Computed values

Bi₂₄NbSb₇S₄₈ (P1), (010) slab by r2SCAN+rVV10 (remark: may be polar) => surface energy σ 0.33 J/m2
hafnium zinc nitride Hf₄Zn₂N (Fd3̄m), (111) slab by r2SCAN+rVV10 => surface energy σ 2.25 J/m2
Zr6C2N (P42/mnm) by DFT (r2SCAN) => E_f -0.92 eV atom⁻¹
Cr23C6-type Fe₂₃B₆ (Fm3̄m) by DFT (r2SCAN) => B_0 190 GPa
zinc-blende GaSb (F4̄3m), start: r²SCAN by G0W0@r2SCAN => smallest vertical quasi-particle gap at the G₀W₀ level with an r²SCAN reference 0.92 eV, direct QP gap minus fundamental QP gap (G_0W_0 from r2SCAN) 0.00 eV [measured: band gap 0.73 eV (298 K)]
TlZnAsO₄ (P2₁) by r2SCAN+rVV10 => theoretical density 6.20 g/cm³, formation energy ΔE_cp relative to the most competing phases -25 meV atom⁻¹, E_coh 4.10 eV atom⁻¹
Sc-Pt-Ag compound Sc₆Pt₅Ag (Immm), (123) slab by DFT (r2SCAN) => surface energy σ 1.26 J/m2
calcium thorium vanadium oxide CaThV₂O₈ (I4̄m2) by DFT (r2SCAN) => theoretical density 4.90 g/cm³, formation energy ΔE_cp relative to the most competing phases -64 meV atom⁻¹, E_coh 6.56 eV atom⁻¹